Relaxed structures from a DFT study of Cu substituting for Al at the coincidence interface of NiAl(110) with Si-terminated 3C-SiC(111)

They can include metastable forms and reference structures, such as a clean host or a free molecule. Learned potentials proposed many of the starting structures, and made any amorphous part.

A periodic cell (Al59C56CuNi60Si56), relaxed in r2SCAN with the first 48 atoms held:
232
Lattice="0 8.0993 0 -14.3177 0 0 -0.8607 0.5559 22.5271" pbc="T T T"
Ni -14.124 4.299 0.047
Ni -2.781 4.528 0.047
Al -9.763 6.338 0.011
Al -7.002 6.496 0.005
Ni -11.021 0.296 0.065
Ni -5.818 0.423 0.099
Ni -11.247 4.211 0.06
Ni -5.642 4.622 0.052
Ni -8.423 0.362 0.175
Si -0.983 2.911 19.941
Si -4.018 3.498 19.939
Si -2.995 0.574 19.981
Si -6.059 1.154 20.046
Si -12.248 2.318 19.992
Si -7.07 4.089 19.998
Si -10.185 4.643 19.998
Si -13.252 5.197 19.985
Si -1.98 5.768 19.963
Si -5.034 6.35 19.972
Si -8.126 6.944 19.963
Si -11.228 7.547 19.997
Si -14.271 8.115 19.969
Si -9.154 1.729 20.083
C -5.705 2.917 20.533
C -12.92 6.954 20.512
C -13.958 1.771 20.632
C -2.678 2.324 20.575
C -11.867 4.051 20.627
C -14.94 4.632 20.563
C -3.672 5.217 20.558
C -6.752 5.821 20.614
C -9.829 6.373 20.64
C -1.64 7.537 20.566
C -7.776 0.564 20.729
C -10.888 1.192 20.685
C -8.787 3.513 20.653
C -4.682 8.102 20.661
Ni -14.864 0.825 22.399
Ni -3.714 1.017 22.411
Al -13.605 2.851 22.443
Al -10.721 2.905 22.385
Al -2.242 3.004 22.447
Ni -9.293 4.966 22.406
Al -13.447 6.874 22.447
Al -7.948 3.015 22.503
Al -5.167 3.062 22.468
Al -2.092 6.977 22.46
Al -5.022 7.127 22.519
Al -1.279 0.37 1.844
Al -12.692 0.323 1.91
Al -4.181 0.416 1.944
Ni -14.181 2.363 1.925
Ni -5.646 2.445 1.941
Ni -2.78 2.421 1.886
Ni -14.105 6.415 1.863
Ni -11.24 6.388 1.933
Ni -2.698 6.463 1.937
Ni -11.27 2.321 1.969
Ni -8.467 2.378 1.975
Al -12.702 4.369 1.979
Al -9.838 4.38 1.992
Al -7.046 4.436 1.997
Al -1.283 4.416 1.959
Al -4.181 4.456 1.992
Ni -8.421 6.451 2.035
Ni -5.6 6.498 2.029
Al -9.846 0.34 2.096
Al -7.036 0.393 2.111
Ni -2.707 0.344 3.901
Ni -14.166 0.38 3.895
Al -1.314 2.378 3.948
Al -1.245 6.444 3.942
Ni -5.567 0.344 4.029
Ni -11.322 0.376 4.023
Al -12.74 2.375 3.978
Al -9.861 2.387 4.04
Al -4.156 2.39 3.998
Ni -14.154 4.395 3.971
Ni -11.301 4.386 3.999
Ni -8.442 4.414 4.018
Ni -5.589 4.435 4.001
Ni -2.717 4.428 3.98
Al -12.725 6.432 3.975
Al -4.13 6.445 4
Ni -8.44 0.356 4.109
Al -7.005 2.398 4.052
Al -9.891 6.422 4.057
Al -7.021 6.432 4.07
Al -1.275 0.359 5.933
Al -12.774 0.341 6.012
Al -4.105 0.353 5.992
Ni -14.192 2.392 5.978
Ni -11.329 2.388 6.025
Al -12.741 4.435 6.026
Al -9.876 4.41 6.05
Al -4.151 4.391 6.004
Al -1.278 4.4 5.956
Ni -14.178 6.419 5.992
Ni -5.556 6.423 6.047
Ni -2.669 6.41 6.005
Al -9.898 0.363 6.054
Al -6.978 0.355 6.071
Ni -8.427 2.358 6.094
Ni -5.55 2.359 6.098
Ni -2.717 2.394 6.056
Al -7.008 4.392 6.064
Ni -11.334 6.448 6.076
Ni -8.462 6.447 6.102
Ni -5.488 0.303 8.043
Ni -2.652 0.254 7.964
Ni -14.223 0.44 7.987
Ni -11.34 0.423 8.018
Ni -8.441 0.356 8.041
Al -12.797 2.406 8.009
Ni -14.239 4.348 7.97
Ni -2.675 4.436 7.958
Al -4.08 6.396 8.025
Al -4.091 2.343 8.142
Al -9.906 2.396 8.083
Al -6.973 2.365 8.142
Al -1.336 2.37 8.074
Ni -11.336 4.391 8.051
Ni -8.459 4.406 8.11
Ni -5.532 4.38 8.079
Al -9.955 6.445 8.116
Al -6.986 6.415 8.075
Al -1.151 6.428 8.081
Cu -12.803 6.452 8.131
Al -4.057 0.292 10.035
Al -12.789 0.369 9.961
Al -1.291 0.364 10.027
Ni -11.511 2.416 10.033
Al -4.084 4.365 10.02
Al -1.306 4.377 10.019
Al -12.805 4.517 9.954
Ni -5.437 6.397 10.021
Al -6.965 0.32 10.053
Al -9.899 0.385 10.054
Ni -8.536 2.306 10.103
Ni -14.263 2.451 10.069
Al -9.92 4.441 10.056
Al -7.002 4.427 10.059
Ni -2.593 6.337 10.052
Ni -8.402 6.522 10.061
Ni -5.506 2.256 10.243
Ni -11.331 6.602 10.209
Ni -14.149 6.523 10.387
Ni -2.734 2.297 10.85
Si -12.204 2.296 12.311
Si -2.055 5.791 12.338
Si -5.127 6.34 12.331
Si -6.084 1.163 12.426
Si -9.137 1.737 12.38
Si -0.935 2.859 12.377
Si -13.295 5.242 12.422
Si -8.166 6.89 12.377
Si -11.202 7.44 12.422
Si -14.266 7.993 12.422
Si -3.024 0.542 12.486
Si -4.097 3.435 12.485
Si -7.151 4.028 12.493
Si -10.208 4.628 12.49
C -7.791 0.554 13.039
C -10.851 1.127 13.011
C -13.91 1.682 12.999
C -2.675 2.304 13.049
C -11.926 4.038 13.044
C -0.675 4.617 13.021
C -3.742 5.198 13.026
C -4.736 8.075 13.044
C -5.777 2.879 13.118
C -8.843 3.455 13.112
C -6.791 5.778 13.084
C -9.838 6.349 13.126
C -12.892 6.926 13.133
C -1.667 7.495 13.073
Si -7.798 0.564 14.946
Si -10.861 1.142 14.929
Si -13.926 1.712 14.918
Si -11.904 4.036 14.946
Si -0.655 4.615 14.925
Si -3.725 5.198 14.931
Si -4.736 8.08 14.945
Si -2.685 2.304 14.957
Si -5.767 2.878 14.999
Si -8.832 3.455 14.991
Si -6.783 5.779 14.961
Si -9.839 6.355 14.988
Si -12.902 6.926 14.991
Si -1.664 7.5 14.957
C -1.318 1.151 15.549
C -13.604 3.457 15.548
C -2.351 4.049 15.546
C -12.56 0.578 15.575
C -4.387 1.723 15.573
C -7.464 2.299 15.612
C -10.535 2.88 15.59
C -5.414 4.629 15.581
C -8.475 5.201 15.604
C -11.539 5.771 15.6
C -14.613 6.351 15.572
C -3.368 6.934 15.563
C -6.432 7.52 15.58
C -9.496 8.105 15.59
Si -1.322 1.156 17.445
Si -13.597 3.47 17.446
Si -2.342 4.056 17.438
Si -12.568 0.581 17.466
Si -4.387 1.729 17.473
Si -7.454 2.306 17.511
Si -10.525 2.886 17.493
Si -5.406 4.631 17.466
Si -8.471 5.2 17.483
Si -11.542 5.775 17.483
Si -14.609 6.358 17.463
Si -3.36 6.941 17.457
Si -6.425 7.526 17.47
Si -9.498 8.111 17.482
C -3.02 0.583 18.081
C -6.087 1.15 18.127
C -12.234 2.319 18.102
C -0.98 2.899 18.054
C -4.033 3.479 18.052
C -7.104 4.059 18.103
C -10.169 4.629 18.11
C -13.241 5.199 18.078
C -1.992 5.794 18.063
C -5.06 6.379 18.083
C -8.129 6.956 18.093
C -11.191 7.531 18.103
C -14.273 8.117 18.07
C -9.157 1.739 18.161

A periodic cell (Al59C56CuNi60Si56), relaxed in r2SCAN with the first 48 atoms held:
232
Lattice="0 8.0993 0 -14.3177 0 0 -0.8607 0.5559 22.5271" pbc="T T T"
Ni -14.124 4.299 0.047
Ni -2.781 4.528 0.047
Al -9.763 6.338 0.011
Al -7.002 6.496 0.005
Ni -11.021 0.296 0.065
Ni -5.818 0.423 0.099
Ni -11.247 4.211 0.06
Ni -5.642 4.622 0.052
Ni -8.423 0.362 0.175
Si -0.983 2.911 19.941
Si -4.018 3.498 19.939
Si -2.995 0.574 19.981
Si -6.059 1.154 20.046
Si -12.248 2.318 19.992
Si -7.07 4.089 19.998
Si -10.185 4.643 19.998
Si -13.252 5.197 19.985
Si -1.98 5.768 19.963
Si -5.034 6.35 19.972
Si -8.126 6.944 19.963
Si -11.228 7.547 19.997
Si -14.271 8.115 19.969
Si -9.154 1.729 20.083
C -5.705 2.917 20.533
C -12.92 6.954 20.512
C -13.958 1.771 20.632
C -2.678 2.324 20.575
C -11.867 4.051 20.627
C -14.94 4.632 20.563
C -3.672 5.217 20.558
C -6.752 5.821 20.614
C -9.829 6.373 20.64
C -1.64 7.537 20.566
C -7.776 0.564 20.729
C -10.888 1.192 20.685
C -8.787 3.513 20.653
C -4.682 8.102 20.661
Ni -14.864 0.825 22.399
Ni -3.714 1.017 22.411
Al -13.605 2.851 22.443
Al -10.721 2.905 22.385
Al -2.242 3.004 22.447
Ni -9.293 4.966 22.406
Al -13.447 6.874 22.447
Al -7.948 3.015 22.503
Al -5.167 3.062 22.468
Al -2.092 6.977 22.46
Al -5.022 7.127 22.519
Al -1.281 0.371 1.847
Al -12.696 0.324 1.912
Al -4.179 0.417 1.947
Ni -14.185 2.363 1.931
Ni -5.644 2.444 1.945
Ni -2.779 2.422 1.892
Ni -14.107 6.414 1.866
Ni -11.243 6.39 1.936
Ni -2.698 6.464 1.935
Ni -11.274 2.323 1.976
Ni -8.467 2.377 1.978
Al -12.704 4.369 1.981
Al -9.839 4.38 1.993
Al -7.045 4.435 1.999
Al -1.286 4.416 1.96
Al -4.18 4.455 1.994
Ni -8.422 6.451 2.034
Ni -5.599 6.498 2.026
Al -9.847 0.341 2.095
Al -7.036 0.393 2.112
Ni -2.706 0.344 3.914
Ni -14.173 0.376 3.899
Al -1.25 6.444 3.946
Ni -5.565 0.346 4.027
Ni -11.326 0.376 4.016
Al -12.751 2.374 3.987
Al -9.866 2.386 4.046
Al -4.15 2.388 4.009
Al -1.315 2.377 3.963
Ni -14.164 4.396 3.971
Ni -11.305 4.385 4
Ni -8.446 4.411 4.022
Ni -5.588 4.432 4.004
Ni -2.713 4.428 3.984
Al -12.732 6.432 3.986
Al -4.132 6.444 3.997
Ni -8.446 0.358 4.11
Al -7.006 2.397 4.054
Al -9.889 6.42 4.052
Al -7.02 6.431 4.065
Al -12.781 0.36 6.001
Al -4.109 0.353 5.995
Al -1.277 0.356 5.954
Ni -14.209 2.395 6.013
Ni -11.336 2.383 6.037
Al -12.747 4.417 6.015
Al -4.153 4.384 6.003
Al -1.278 4.401 5.972
Ni -14.182 6.425 6.036
Ni -5.559 6.419 6.041
Ni -2.679 6.411 5.997
Al -9.904 0.359 6.058
Al -6.981 0.354 6.065
Ni -8.434 2.359 6.099
Ni -5.553 2.357 6.102
Ni -2.701 2.382 6.097
Al -9.887 4.409 6.062
Al -7.007 4.389 6.068
Ni -11.338 6.446 6.082
Ni -8.457 6.443 6.092
Ni -2.712 4.42 7.929
Ni -5.504 0.302 8.034
Ni -2.662 0.275 7.974
Ni -14.232 0.402 8.016
Ni -11.355 0.405 8.027
Ni -8.429 0.356 8.039
Al -12.811 2.398 8.028
Ni -14.205 4.401 7.979
Al -4.092 6.401 8.019
Al -9.91 2.395 8.086
Al -6.973 2.364 8.146
Ni -11.376 4.416 8.09
Ni -8.454 4.392 8.113
Ni -5.519 4.372 8.095
Al -9.91 6.439 8.109
Al -6.982 6.406 8.071
Al -1.236 6.388 8.117
Al -12.781 6.459 8.106
Al -4.104 2.337 8.155
Al -1.343 2.417 8.178
Al -4.087 0.29 10.039
Al -12.78 0.379 10.015
Al -9.897 0.365 10.05
Al -1.311 0.351 10.044
Ni -11.493 2.403 10.035
Al -12.863 4.44 10.02
Al -4.018 4.367 10.027
Ni -5.443 6.389 10.018
Ni -2.641 6.391 10.049
Al -6.966 0.319 10.054
Ni -8.542 2.298 10.103
Ni -14.228 2.377 10.11
Cu -1.371 4.327 10.092
Al -9.918 4.434 10.06
Al -6.998 4.422 10.06
Ni -8.39 6.515 10.063
Ni -11.339 6.566 10.172
Ni -5.518 2.271 10.26
Ni -14.151 6.509 10.313
Ni -2.783 2.251 10.852
Si -12.202 2.297 12.32
Si -0.936 2.883 12.336
Si -2.04 5.776 12.294
Si -5.118 6.336 12.327
Si -6.082 1.16 12.431
Si -9.135 1.736 12.379
Si -13.289 5.236 12.429
Si -8.162 6.888 12.376
Si -11.2 7.441 12.416
Si -14.266 8.006 12.423
Si -3.021 0.539 12.488
Si -4.099 3.431 12.483
Si -7.147 4.025 12.494
Si -10.202 4.625 12.493
C -7.789 0.552 13.039
C -10.848 1.126 13.012
C -13.914 1.695 12.995
C -2.67 2.307 13.036
C -0.667 4.623 13.02
C -3.733 5.195 13.014
C -4.734 8.073 13.043
C -5.776 2.875 13.121
C -8.838 3.452 13.113
C -11.917 4.038 13.051
C -6.786 5.776 13.081
C -9.836 6.349 13.123
C -12.893 6.928 13.122
C -1.664 7.488 13.06
Si -7.796 0.563 14.947
Si -10.859 1.142 14.93
Si -13.928 1.718 14.914
Si -2.681 2.304 14.947
Si -0.652 4.617 14.921
Si -3.719 5.197 14.922
Si -1.661 7.497 14.948
Si -4.733 8.078 14.944
Si -5.765 2.877 15.001
Si -8.828 3.454 14.992
Si -11.901 4.035 14.951
Si -6.779 5.778 14.959
Si -9.837 6.355 14.986
Si -12.901 6.928 14.985
C -1.317 1.15 15.543
C -13.602 3.459 15.549
C -2.347 4.048 15.541
C -12.56 0.579 15.571
C -4.383 1.722 15.571
C -7.462 2.298 15.614
C -10.532 2.879 15.592
C -5.41 4.628 15.578
C -8.473 5.202 15.602
C -11.538 5.773 15.598
C -14.611 6.352 15.569
C -3.365 6.933 15.558
C -6.429 7.519 15.579
C -9.494 8.105 15.59
Si -1.321 1.156 17.441
Si -13.596 3.471 17.446
Si -2.341 4.056 17.435
Si -12.568 0.582 17.463
Si -4.385 1.728 17.471
Si -7.452 2.306 17.512
Si -10.523 2.886 17.494
Si -5.403 4.631 17.465
Si -8.469 5.2 17.482
Si -11.542 5.776 17.482
Si -14.608 6.359 17.461
Si -3.357 6.94 17.454
Si -6.423 7.526 17.47
Si -9.497 8.111 17.482
C -3.018 0.582 18.079
C -6.086 1.15 18.126
C -12.233 2.32 18.102
C -0.98 2.898 18.053
C -4.031 3.479 18.051
C -7.103 4.059 18.102
C -10.168 4.629 18.11
C -13.24 5.2 18.078
C -1.99 5.793 18.061
C -5.058 6.379 18.082
C -8.128 6.956 18.092
C -11.191 7.532 18.102
C -14.273 8.118 18.07
C -9.155 1.739 18.161

A periodic cell (Al59C56CuNi60Si56), relaxed in r2SCAN with the first 48 atoms held:
232
Lattice="0 8.0993 0 -14.3177 0 0 -0.8607 0.5559 22.5271" pbc="T T T"
Ni -14.124 4.299 0.047
Ni -2.781 4.528 0.047
Al -9.763 6.338 0.011
Al -7.002 6.496 0.005
Ni -11.021 0.296 0.065
Ni -5.818 0.423 0.099
Ni -11.247 4.211 0.06
Ni -5.642 4.622 0.052
Ni -8.423 0.362 0.175
Si -0.983 2.911 19.941
Si -4.018 3.498 19.939
Si -2.995 0.574 19.981
Si -6.059 1.154 20.046
Si -12.248 2.318 19.992
Si -7.07 4.089 19.998
Si -10.185 4.643 19.998
Si -13.252 5.197 19.985
Si -1.98 5.768 19.963
Si -5.034 6.35 19.972
Si -8.126 6.944 19.963
Si -11.228 7.547 19.997
Si -14.271 8.115 19.969
Si -9.154 1.729 20.083
C -5.705 2.917 20.533
C -12.92 6.954 20.512
C -13.958 1.771 20.632
C -2.678 2.324 20.575
C -11.867 4.051 20.627
C -14.94 4.632 20.563
C -3.672 5.217 20.558
C -6.752 5.821 20.614
C -9.829 6.373 20.64
C -1.64 7.537 20.566
C -7.776 0.564 20.729
C -10.888 1.192 20.685
C -8.787 3.513 20.653
C -4.682 8.102 20.661
Ni -14.864 0.825 22.399
Ni -3.714 1.017 22.411
Al -13.605 2.851 22.443
Al -10.721 2.905 22.385
Al -2.242 3.004 22.447
Ni -9.293 4.966 22.406
Al -13.447 6.874 22.447
Al -7.948 3.015 22.503
Al -5.167 3.062 22.468
Al -2.092 6.977 22.46
Al -5.022 7.127 22.519
Al -1.282 0.364 1.844
Al -12.692 0.316 1.909
Al -4.18 0.409 1.949
Ni -14.183 2.355 1.927
Ni -5.646 2.437 1.944
Ni -2.779 2.415 1.89
Ni -14.107 6.407 1.869
Ni -11.242 6.383 1.937
Ni -2.698 6.455 1.939
Ni -11.271 2.315 1.972
Ni -8.467 2.37 1.98
Al -12.703 4.36 1.982
Al -9.839 4.372 1.992
Al -7.047 4.428 1.998
Al -4.181 4.447 1.994
Al -1.284 4.407 1.962
Ni -8.422 6.442 2.034
Ni -5.599 6.491 2.029
Al -9.845 0.331 2.096
Al -7.038 0.384 2.115
Ni -2.702 0.324 3.911
Ni -14.169 0.357 3.888
Ni -5.568 0.327 4.034
Ni -11.322 0.354 4.016
Al -12.745 2.356 3.982
Al -9.871 2.367 4.05
Al -4.153 2.37 4.003
Al -1.309 2.359 3.96
Ni -14.159 4.379 3.978
Ni -11.303 4.368 3.998
Ni -8.449 4.392 4.019
Ni -5.591 4.413 4
Ni -2.711 4.408 3.988
Al -12.727 6.413 3.987
Al -4.135 6.426 3.998
Al -1.245 6.424 3.951
Ni -8.45 0.34 4.119
Al -7.009 2.379 4.054
Al -9.892 6.403 4.059
Al -7.023 6.413 4.067
Al -1.271 0.329 5.946
Al -12.773 0.333 5.997
Al -4.105 0.326 5.997
Ni -14.189 2.37 6.008
Ni -11.345 2.359 6.047
Al -12.744 4.386 6.021
Al -4.156 4.359 6.004
Al -1.271 4.374 5.977
Ni -14.161 6.393 6.038
Ni -5.563 6.395 6.045
Ni -2.683 6.379 5.995
Al -9.918 0.33 6.072
Al -6.984 0.327 6.076
Ni -8.44 2.328 6.096
Ni -5.554 2.326 6.096
Ni -2.705 2.364 6.068
Al -9.883 4.383 6.058
Al -7.013 4.362 6.061
Ni -11.347 6.413 6.104
Ni -8.458 6.422 6.095
Ni -2.657 0.232 7.978
Ni -5.49 0.271 8.046
Ni -14.222 0.351 7.979
Ni -11.368 0.358 8.048
Ni -14.204 4.357 8.012
Ni -2.692 4.387 7.962
Al -4.093 6.362 8.022
Ni -8.448 0.322 8.05
Al -12.814 2.332 8.077
Al -6.977 2.323 8.14
Al -4.094 2.307 8.143
Al -1.327 2.33 8.101
Al -9.916 2.356 8.076
Ni -5.542 4.341 8.077
Ni -11.365 4.384 8.071
Ni -8.448 4.354 8.108
Al -9.904 6.401 8.113
Al -6.987 6.379 8.077
Al -1.235 6.379 8.059
Al -12.777 6.445 8.159
Al -4.052 0.256 10.041
Al -1.248 0.283 10.034
Ni -11.46 2.373 10.034
Al -4.1 4.328 10.018
Al -1.322 4.323 10.023
Al -12.779 4.368 10.036
Ni -5.443 6.368 10.023
Cu -12.849 0.335 10.111
Al -9.943 0.323 10.06
Al -6.973 0.282 10.059
Ni -8.56 2.247 10.085
Ni -14.3 2.387 10.149
Al -9.91 4.379 10.056
Al -7.005 4.378 10.062
Ni -2.61 6.296 10.05
Ni -8.394 6.481 10.074
Ni -5.518 2.212 10.233
Ni -11.313 6.48 10.177
Ni -14.159 6.34 10.272
Ni -2.74 2.268 10.836
Si -12.205 2.299 12.299
Si -2.051 5.796 12.333
Si -5.125 6.342 12.332
Si -6.081 1.168 12.423
Si -9.137 1.745 12.368
Si -0.937 2.864 12.39
Si -13.297 5.241 12.42
Si -8.164 6.895 12.381
Si -11.205 7.452 12.397
Si -14.243 8.039 12.382
Si -3.021 0.544 12.482
Si -4.092 3.437 12.485
Si -7.147 4.038 12.496
Si -10.209 4.639 12.492
C -7.79 0.561 13.035
C -10.849 1.132 13.002
C -13.906 1.703 13.013
C -2.674 2.306 13.049
C -11.924 4.043 13.045
C -0.677 4.623 13.023
C -3.737 5.202 13.025
C -1.648 7.506 13.049
C -4.734 8.078 13.043
C -5.774 2.883 13.118
C -8.842 3.462 13.107
C -6.789 5.785 13.088
C -9.841 6.361 13.12
C -12.898 6.936 13.101
Si -7.796 0.569 14.943
Si -10.86 1.146 14.923
Si -13.924 1.722 14.923
Si -11.903 4.041 14.945
Si -0.654 4.62 14.925
Si -3.722 5.202 14.93
Si -1.655 7.507 14.942
Si -4.734 8.083 14.944
Si -2.684 2.307 14.958
Si -5.765 2.882 14.998
Si -8.831 3.461 14.987
Si -6.781 5.784 14.962
Si -9.839 6.362 14.983
Si -12.902 6.934 14.972
C -1.315 1.155 15.548
C -2.349 4.052 15.546
C -12.558 0.582 15.57
C -4.386 1.726 15.573
C -7.463 2.304 15.61
C -10.534 2.884 15.587
C -13.603 3.465 15.552
C -5.412 4.633 15.581
C -8.476 5.207 15.601
C -11.541 5.78 15.592
C -14.61 6.357 15.564
C -3.361 6.939 15.555
C -6.43 7.526 15.58
C -9.495 8.111 15.587
Si -1.321 1.158 17.444
Si -13.596 3.474 17.448
Si -2.341 4.058 17.438
Si -12.567 0.583 17.463
Si -4.387 1.731 17.473
Si -7.453 2.309 17.51
Si -10.524 2.888 17.491
Si -5.404 4.634 17.466
Si -8.471 5.203 17.481
Si -11.543 5.78 17.479
Si -14.607 6.362 17.459
Si -3.356 6.944 17.453
Si -6.424 7.53 17.47
Si -9.497 8.115 17.481
C -3.018 0.585 18.08
C -6.087 1.153 18.127
C -12.233 2.321 18.101
C -0.98 2.901 18.054
C -4.032 3.481 18.052
C -7.104 4.062 18.102
C -10.17 4.632 18.108
C -13.24 5.203 18.077
C -1.989 5.796 18.061
C -5.057 6.382 18.081
C -8.129 6.958 18.092
C -11.19 7.534 18.102
C -14.272 8.12 18.069
C -9.156 1.742 18.16

A slab (Al59C56CuNi60Si56, net moment 1.9 μB), relaxed in r2SCAN with the first 48 atoms held:
232
Lattice="0 8.0993 0 -14.3177 0 0 0 0 33.24" pbc="T T F"
Si -14.271 0.016 14.029
Si -2.995 0.574 14.04
Si -0.983 2.911 14
Si -4.018 3.498 13.998
Si -13.252 5.197 14.044
Si -1.98 5.768 14.022
Si -5.034 6.35 14.031
Si -8.126 6.944 14.022
Si -6.059 1.154 14.105
Si -9.154 1.729 14.142
Si -12.248 2.318 14.051
Si -7.07 4.089 14.058
Si -10.185 4.643 14.057
Si -11.228 7.547 14.056
C -2.678 2.324 14.635
C -5.705 2.917 14.592
C -0.622 4.632 14.622
C -3.672 5.217 14.618
C -12.92 6.954 14.571
C -1.64 7.537 14.625
C -4.682 0.003 14.721
C -10.888 1.192 14.744
C -13.958 1.771 14.692
C -8.787 3.513 14.713
C -11.867 4.051 14.686
C -6.752 5.821 14.674
C -9.829 6.373 14.699
C -7.776 0.564 14.789
Al -10.721 2.905 16.445
Ni -0.546 0.825 16.458
Ni -3.714 1.017 16.47
Al -13.605 2.851 16.503
Al -2.242 3.004 16.506
Al -5.167 3.062 16.527
Ni -9.293 4.966 16.465
Al -13.447 6.874 16.506
Al -2.092 6.977 16.52
Al -7.948 3.015 16.563
Ni -12.108 4.766 16.646
Ni -0.666 4.854 16.634
Ni -3.642 5.084 16.633
Ni -6.503 5.178 16.638
Al -10.624 6.894 16.598
Al -7.863 7.052 16.592
Al -5.022 7.127 16.579
Ni -11.882 0.852 16.651
Ni -6.678 0.978 16.685
Ni -9.283 0.918 16.761
Si -3.041 0.544 6.502
Si -6.114 1.131 6.514
Si -9.177 1.706 6.527
Si -12.236 2.282 6.518
Si -0.994 2.859 6.504
Si -4.072 3.437 6.508
Si -7.138 4.016 6.523
Si -10.189 4.599 6.529
Si -13.256 5.173 6.512
Si -2.015 5.748 6.5
Si -5.09 6.333 6.505
Si -8.151 6.919 6.52
Si -11.214 7.49 6.52
Si -14.284 8.065 6.506
C -7.808 0.56 7.126
C -10.873 1.133 7.127
C -13.941 1.711 7.104
C -2.697 2.289 7.098
C -5.767 2.871 7.121
C -8.83 3.446 7.136
C -11.888 4.026 7.121
C -0.642 4.604 7.099
C -3.718 5.184 7.096
C -6.787 5.763 7.113
C -9.846 6.345 7.125
C -12.914 6.919 7.111
C -1.669 7.493 7.096
C -4.743 8.077 7.102
Si -7.803 0.567 9.029
Si -10.869 1.142 9.028
Si -13.94 1.717 9.007
Si -2.695 2.296 9.002
Si -5.763 2.877 9.024
Si -8.824 3.453 9.038
Si -11.887 4.032 9.025
Si -0.64 4.612 9.001
Si -3.713 5.192 9
Si -6.781 5.771 9.016
Si -9.844 6.352 9.027
Si -12.912 6.925 9.014
Si -1.666 7.501 9.001
Si -4.737 8.083 9.007
C -12.57 0.569 9.635
C -1.327 1.146 9.613
C -4.396 1.723 9.628
C -13.591 3.458 9.622
C -2.342 4.042 9.605
C -5.413 4.624 9.626
C -8.478 5.201 9.643
C -11.542 5.779 9.639
C -0.294 6.355 9.62
C -3.367 6.934 9.616
C -6.435 7.514 9.634
C -7.459 2.304 9.662
C -10.522 2.88 9.66
C -9.5 8.096 9.651
Si -9.499 0.006 11.547
Si -12.573 0.575 11.53
Si -1.327 1.154 11.507
Si -4.391 1.73 11.529
Si -13.593 3.471 11.516
Si -2.339 4.053 11.497
Si -5.405 4.628 11.521
Si -8.472 5.2 11.537
Si -11.544 5.78 11.537
Si -0.29 6.361 11.52
Si -3.358 6.942 11.515
Si -6.424 7.523 11.53
Si -7.451 2.308 11.568
Si -10.519 2.886 11.562
C -14.276 0.018 12.13
C -3.024 0.584 12.138
C -0.978 2.897 12.112
C -4.032 3.479 12.106
C -13.238 5.202 12.133
C -1.99 5.793 12.117
C -5.059 6.376 12.136
C -8.129 6.953 12.148
C -6.089 1.149 12.181
C -9.153 1.736 12.216
C -12.23 2.316 12.159
C -7.105 4.06 12.155
C -10.169 4.632 12.163
C -11.192 7.53 12.16
Al -2.14 0.929 18.432
Al -13.555 0.883 18.499
Al -5.043 0.973 18.537
Ni -9.334 2.942 18.544
Ni -0.725 2.917 18.514
Ni -6.505 3.008 18.513
Ni -3.638 2.977 18.471
Al -2.143 4.976 18.547
Ni -12.105 6.946 18.515
Ni -3.558 7.026 18.528
Ni -0.651 6.975 18.451
Ni -12.136 2.879 18.555
Al -13.569 4.926 18.567
Al -10.7 4.94 18.576
Al -7.903 4.997 18.583
Al -5.038 5.019 18.582
Ni -9.277 7.007 18.618
Ni -6.455 7.058 18.619
Al -10.704 0.9 18.68
Al -7.895 0.952 18.699
Ni -3.556 0.917 20.496
Ni -0.716 0.936 20.486
Al -2.153 2.943 20.546
Al -2.122 7.008 20.549
Ni -12.187 0.935 20.604
Ni -6.428 0.911 20.631
Al -13.606 2.941 20.571
Al -10.738 2.95 20.61
Al -7.875 2.961 20.603
Al -5.009 2.952 20.562
Ni -12.173 4.968 20.577
Ni -9.304 4.98 20.599
Ni -6.44 4.985 20.595
Ni -3.562 4.976 20.577
Ni -0.713 4.971 20.573
Al -13.595 6.998 20.561
Al -10.743 6.99 20.623
Al -4.987 7.009 20.598
Ni -9.3 0.92 20.704
Al -7.869 6.997 20.652
Al -13.625 0.925 22.59
Al -10.761 0.921 22.64
Al -4.974 0.92 22.594
Al -2.14 0.925 22.559
Ni -9.334 2.944 22.61
Ni -6.389 2.943 22.584
Ni -12.185 2.952 22.639
Ni -3.564 2.956 22.608
Ni -0.719 2.956 22.62
Al -7.867 4.942 22.642
Al -13.602 4.978 22.601
Al -10.744 4.984 22.612
Al -4.997 4.978 22.601
Al -2.139 4.975 22.598
Ni -12.192 7.011 22.636
Ni -3.556 6.992 22.63
Ni -0.718 6.994 22.613
Al -7.851 0.961 22.674
Ni -9.297 7.012 22.663
Ni -6.427 6.998 22.656
Ni -12.184 0.929 24.631
Ni -9.316 0.914 24.643
Ni -6.405 0.912 24.636
Ni -3.564 0.928 24.606
Ni -0.724 0.927 24.604
Al -13.608 2.949 24.645
Al -10.717 2.952 24.635
Cu -7.856 2.951 24.581
Al -5.023 2.952 24.619
Al -2.148 2.95 24.634
Ni -12.172 4.967 24.622
Ni -9.312 4.985 24.62
Ni -6.415 4.995 24.623
Ni -3.573 4.977 24.62
Ni -0.716 4.969 24.622
Al -13.607 6.998 24.645
Al -2.14 6.999 24.641
Al -10.74 6.997 24.655
Al -7.865 7 24.659
Al -4.996 7.002 24.653
Ni -12.164 2.946 26.547
Ni -9.299 2.946 26.523
Ni -6.422 2.951 26.526
Ni -3.586 2.952 26.539
Ni -0.722 2.951 26.553
Ni -12.173 6.999 26.562
Ni -9.302 7.003 26.564
Ni -6.432 7.003 26.567
Ni -3.566 6.999 26.563
Ni -0.714 6.997 26.558
Al -13.609 0.927 26.742
Al -10.736 0.928 26.749
Al -7.862 0.942 26.706
Al -4.996 0.928 26.748
Al -2.144 0.928 26.738
Al -13.598 4.971 26.739
Al -10.73 4.971 26.743
Al -7.868 4.959 26.701
Al -5.007 4.974 26.746
Al -2.145 4.971 26.738
